[DFT-HSE06] AgSrP (space group P6₃/mmc), (112̄0)-oriented surface, 4.4 Å slab: calculated smallest direct gap = 1.029 eV
[N12-SX] Cs2MgCl4 (space group I4/mmm), (100) surface, 10.1 Å film: calculated smallest direct gap = 5.633 eV
[EV93] PbLi₂Rb₂O₄ (space group C2/m): calculated smallest direct gap = 2.133 eV
[r2SCAN+rVV10] AsSe₂ (space group C2/m), 2D sheet, 5 layers thick: calculated smallest direct gap = 1.271 eV